Calculated properties

optB86b-vdW gives SrMgZn2H7F (Amm2) (remark: doubtful: it includes the strain energy of another functional's geometry) an enthalpy of formation of -0.44 eV per atom.
HSE06 gives Ti2Al (Immm) (remark: doubtful: it includes the strain energy of another functional's geometry) an enthalpy of formation of -0.32 eV per atom.
LDA predicts that BeCd3ZnTe5 (R3m) (remark: doubtful: it includes the strain energy of another functional's geometry) has an enthalpy of formation of -0.29 eV per atom.
N12 gives HfGeP (P4/nmm) an enthalpy of formation of -0.85 eV per atom.
r2SCAN gives CsK5Bi2 (P3m1) an enthalpy of formation of -0.50 eV per atom.
r2SCAN-L gives Sc3Pb2 (R-3m) an enthalpy of formation of -0.26 eV per atom.
PET-OMAD-S (machine-learned potential) gives Ta8ZrNb3 (C2/m) an enthalpy of formation of 0.03 eV per atom.
BLYP gives NbPtCu2 (P4/mmm) an enthalpy of formation of -0.02 eV per atom.
LAK gives Cd2Pb2SSe3 (P3m1) an enthalpy of formation of -0.69 eV per atom.
HSE06 predicts that NiPtTe10 (C2/m) has an enthalpy of formation of -0.13 eV per atom.
rev-vdW-DF2 gives Mg5Zr3 (I4/mmm) an enthalpy of formation of 0.09 eV per atom.
r2SCAN gives HgCd3SSe3 (Cm) an enthalpy of formation of -0.64 eV per atom.
r2SCAN+D3(BJ) gives VW2N3 (Cm) an enthalpy of formation of -0.69 eV per atom.
AM05 predicts that LaAlF6 (Fm-3m) (remark: doubtful: it includes the strain energy of another functional's geometry) has an enthalpy of formation of -3.78 eV per atom.
BEEF-vdW gives Hf3ZrCN3 (P4/mmm) an enthalpy of formation of -1.53 eV per atom.
PBEsol predicts that Ba4P2S (Cmce) has an enthalpy of formation of -1.19 eV per atom.
AM05 gives W2TaVC2 (Cm) an enthalpy of formation of -0.24 eV per atom.
PET-OMAD-S (machine-learned potential) predicts that CaAl2La (Fm-3m) has an enthalpy of formation of -0.30 eV per atom.
MS2 predicts that Cu2CdI4 (I-42m) (remark: doubtful: it includes the strain energy of another functional's geometry) has an enthalpy of formation of -0.36 eV per atom.
LDA predicts that ZnIn4As4S (R3m) has an enthalpy of formation of -0.29 eV per atom.
HSE06 gives La2Al2O2Se3S (Pmc21) an enthalpy of formation of -2.34 eV per atom.
r2SCAN+D3(BJ) gives TlGa3O4Cl4 (Fmm2) an enthalpy of formation of -1.51 eV per atom.
MS2 predicts that LiScRhP (F-43m) has an enthalpy of formation of -0.79 eV per atom.
HSE06 predicts that W2Mo4CoRu3 (Amm2) has an enthalpy of formation of 0.05 eV per atom.